Computed values

Calculations on double perovskite Ba2CaOsO6 ((111) plane strained biaxially by +0.75%) with PBEsol (remark: doubtful) yield a minimum first-shell distance around Os of 1.928 Å and a distance from osmium to the furthest atom in its first coordination sphere of 1.928 Å.
With r²SCAN, we obtain for β-pyrochlore CsOs2O6 (remark: doubtful) a minimum first-shell distance around Os of 1.916 Å and a distance from osmium to the furthest atom in its first coordination sphere of 1.916 Å.